DFT results

According to rev-vdW-DF2, cyclo[CH(O)CHCHCHCH] adsorbed on Rh(100) has a shortest O–Rh bond length between adsorbate and surface of 2.09 Å, a shortest C–Rh bond length between adsorbate and surface of 2.12 Å, an internal O-C bond length of the adsorbate of 1.44 Å and a r_max(C–C), adsorbate-internal bonds of 1.53 Å.